Computed values

- GeSiO4 in P21/c, (001) surface, 9.4 Å film: rev-vdW-DF2 conduction band minimum below the vacuum level 4.68 eV
- BeZnS2 in Pna21, (100) surface, 15.5 Å film: GGA-PBEsol conduction band minimum below the vacuum level 3.00 eV
- Cd3Mg2STe4 in R3m, No. 160, (11-20) slab, 6.7 Å slab: GGA-PBEsol conduction band minimum below the vacuum level 3.59 eV
- MgBeSe2 in Cm, (010) surface, 7.7 Å film: r2SCAN+D3(BJ)-ATM conduction band minimum below the vacuum level 2.79 eV
- Br2O2Pb4S in C2/m, No. 12, (010) slab, 6.1 Å slab: GGA-PBEsol conduction band minimum below the vacuum level 3.63 eV
- rhombohedral tungsten(IV) sulfide, nanosheet, number of layers: 1: DFT-LDA conduction band minimum below the vacuum level 4.10 eV
- InGeTe in R-3m, sheet, 2 layers: TASK conduction band minimum below the vacuum level 4.65 eV
- SrHF in P4/nmm, (101) surface, 13.3 Å film: MS0 conduction band minimum below the vacuum level 1.24 eV
- CdInLiSe3 in Cm, No. 8, (010) slab, 6.3 Å slab: vdW-DF-C09 conduction band minimum below the vacuum level 4.10 eV
- chalcopyrite Sb2SiZn, (110) slab, 8.5 Å slab: HSE06 hybrid DFT conduction band minimum below the vacuum level 4.40 eV
- Pb2SnS3 in Pmmn, (010) surface, 12.4 Å film: r2SCAN meta-GGA conduction band minimum below the vacuum level 2.90 eV
- Al2As2GaSb in Imm2, No. 44, (010) slab, 12.4 Å slab: HSE12s conduction band minimum below the vacuum level 3.94 eV
- orthorhombic perovskite calcium zirconium trioxide, (001) slab, 8.3 Å slab: HSE06 hybrid DFT conduction band minimum below the vacuum level 1.57 eV
- VPO5 (oxovanadium(V) phosphate) in P4/nmm, No. 129, nanosheet, 2L: TASK conduction band minimum below the vacuum level 5.83 eV
- KCl3 (potassium trichloride) in P-1, No. 2, (001) slab, 15.2 Å slab: GGA-PBEsol conduction band minimum below the vacuum level 4.68 eV
- AlAs5B2Ga2 in Cm, No. 8, (010) slab, 7.4 Å slab: HISS conduction band minimum below the vacuum level 4.05 eV